First-principles data

Crystal & Symmetry & Case & Theory & Remark & Surface energy [J/m²] \\
\hline
AuNiPdSn & P3m1 & (11-20) surface, 4.0 Å film & SevenNet-0 (machine-learned potential) & - & 0.97 \\
beta-Ga2O3 & - & (100) face, 18.2 Å film & PBE & - & 0.47 \\
ordered GeS0.5Te0.5 & Cm, #8 & (010) face, 6.0 Å film & PET-OMat-S (machine-learned potential) & - & 0.32 \\
PbGeCSi & P3m1 & (11-20) surface, 7.6 Å film & optB88-vdW & doubtful: it includes the strain energy of another functional's geometry & 0.85 \\